We ran TASK on a sheet of P (P-3m1) (3 layers) and found that its ionization potential is 5.35 eV.
When the (0001) surface of bismuth sulfide (Bi2S3) (R-3c) (slab thickness = 12.4 Å) is calculated with DFT-LDA, the ionization potential is 4.97 eV.
When MgGa2GeN4 (100) (I-42m) (slab thickness = 11.4 Å) is calculated with HSE12, the ionization potential is 6.83 eV.
We ran HSE12s on a sheet of VSCl (C2/m) (2 layers) (remark: doubtful: this k-mesh is coarse for a metal) and found that its ionization potential is 7.08 eV.
When MgCu2SiS2Se2 (110) (Fmm2) (slab thickness = 11.0 Å) is calculated with N12-SX, the ionization potential is 6.09 eV.
When HgZn4STe4 (100) (Imm2) (slab thickness = 6.4 Å) is calculated with HSE06 hybrid DFT, the ionization potential is 5.88 eV.
When chalcopyrite MgSnSb2 (110) (slab thickness = 9.2 Å) is calculated with r2SCAN meta-GGA, the ionization potential is 5.03 eV.
When Ba2CaMoO6 (010) (C2/m) (slab thickness = 8.8 Å) is calculated with HSE12s+SOC, the ionization potential is 6.37 eV.
We ran HSEsol on the (100) surface of Ca2PdH4 (I4/mmm) (3.5 Å film) and found that its ionization potential is 4.75 eV.
When the (10-10) surface of Zn6Se5Te (P31m) (6.0 Å film) is calculated with r2SCAN meta-GGA, the ionization potential is 6.02 eV.
We ran HSE12s on the (100) surface of Mg2AgAlS4 (I-42m) (5.7 Å film) and found that its ionization potential is 6.82 eV.
We ran HISS on the (001) surface of lithium oxide (Li2O) (P42/mnm) (slab thickness = 4.6 Å) and found that its ionization potential is 6.18 eV.